At the HSE06 ΔSCF on r2SCAN+rVV10 geometries level, a surface Hf atom (bonded to 5 O, and to O of the adsorbate; 1.1 Å below the adsorbate-free surface's top heavy atom) beside intact adsorbed CF3COOH on bare (-111) surface of monoclinic HfO2 (adsorbed at an areal density of 0.76/nm²) (remark: its lab check passed, but had no case like this; at best metastable, as a reacted form is lower; a bond of the surface opens; less sure for a transition metal in a compound) shows a Hf 4f7/2 CLS relative to the substrate component of -0.02 eV.